crystal	symmetry	case	experimental value	method	remark	surface energy [J/m2]
(111) vacancy-ordered double perovskite Rb2TiCl6 surface	Fm-3m	22.8 Å thick	-	GGA-PBEsol	-	0.1
(001) ZnP2 surface	P41212	4.6 Å thick	-	PET-OMat-S (machine-learned potential)	-	0.5
(010) Ga3AlN3P surface	Cm	5.0 Å thick	-	PET-OMat-S (machine-learned potential)	-	1.0
(100) Au2SnTe3 surface	Imm2	6.8 Å thick	-	PET-OMAD-S (machine-learned potential)	-	0.2
(010) CV2 surface	Pbcn	5.7 Å thick	-	GGA-PBEsol	-	3.7
(110) zincblende CdO surface	-	10.9 Å thick	CdO (Fm-3m): mean surface energy 0.5 J/m² (rough surface enthalpy from heat of dissolution of powder, heat of solution calorimetry)	GGA-PBE	-	0.7
NaBS2	P21/c	(110) surface, 8.5 Å film	-	SCAN	doubtful: it includes the strain energy of another functional's geometry	0.3
(001) Cs2Te surface	Pnma	5.7 Å thick	-	GGA-PBEsol	-	0.1
(100) ferroelectric orthorhombic ZrO2 surface	-	7.9 Å thick	ZrO2 (monoclinic, P21/c): mean surface energy 2.9 J/m² (surface enthalpy, hydrated surface, averaged over facets, calorimetry on nanoparticles)	MACE-MPA-0 (machine-learned potential)	-	0.9
Al4GeO8	C2/m	(001) surface, 7.6 Å film	-	GGA-PBE	-	1.3
(100) RuO2 surface	P42/mnm	4.5 Å thick	-	MACE-MPA-0 (machine-learned potential)	-	1.3
(001) LiH surface	Fm-3m	4.0 Å thick	-	r²SCAN	-	0.4
(110) HfSiO4 surface	F-43m	8.8 Å thick	-	LDA	doubtful: it includes the strain energy of another functional's geometry	1.7
(001) TiGeSi surface	C2/c	10.9 Å thick	-	PET-OMAD-S (machine-learned potential)	-	1.8
InNbO4	P2/c	(001) surface, 5.2 Å film	-	GGA-PBE	-	1.0
(001) Fe2CoNi surface	Cmcm	8.2 Å thick	-	EAM (force field)	-	1.7
beta-Sn	I41/amd	(101) surface, 22.7 Å film	Sn (I41/amd): mean surface energy 0.68 J/m² (at the melting point)	LDA	-	0.6
(100) ordered InSe0.5S0.5 surface	Pmn21	6.0 Å thick	-	GGA-PBEsol	-	0.6
IrPtSi2	Pmc21	(010) surface, 18.1 Å film	-	LDA	doubtful: it includes the strain energy of another functional's geometry	2.7
(11-20) Ga2AlAsSb2 surface	P3m1	8.5 Å thick	-	LDA	doubtful: it includes the strain energy of another functional's geometry	0.7
(001) baddeleyite-type TiO2 surface	P21/c	10.0 Å thick	TiO2 (rutile, P42/mnm): mean surface energy 2.2 J/m² (surface enthalpy)	MACE-MPA-0+D3(BJ) (machine-learned potential)	-	1.0
(010) WSiGe surface	Cmmm	8.0 Å thick	-	GGA-PBE	doubtful: it includes the strain energy of another functional's geometry	1.6
Ti3Pt2NiGe3	I-4m2	(100) surface, 8.3 Å film	-	GGA-PBE	-	1.9
(001) rocksalt ZnO surface	Fm-3m	8.5 Å thick	-	GGA-PBEsol	-	0.8
Ti3CN2	P-3m1	(10-10) surface, 7.9 Å film	-	GGA-PBE	-	2.9
(001) LiCoAs surface	P4/nmm	12.3 Å thick	-	r²SCAN	doubtful: it includes the strain energy of another functional's geometry	0.4
(11-20) ordered Cd0.8Zn0.2Te surface	R3m	4.5 Å thick	-	r²SCAN	-	0.2
CaBi2	Cmcm	(001) surface, 11.3 Å film	-	PBEsol+D3(BJ)	doubtful: it includes the strain energy of another functional's geometry	1.0
(11-20) Pb3SSeTe surface	P3m1	8.9 Å thick	-	GGA-PBEsol	doubtful: it includes the strain energy of another functional's geometry	0.3
nickeline (NiAs)	-	(11-20) surface, 7.2 Å thick	-	PET-OMat-S (machine-learned potential)	-	1.0
(010) TaWMo3 surface	Cm	8.9 Å thick	-	r²SCAN	doubtful: it includes the strain energy of another functional's geometry	3.1
LuZrAu4	C2/m	(100) surface, 8.9 Å film	-	GGA-PBE	-	1.3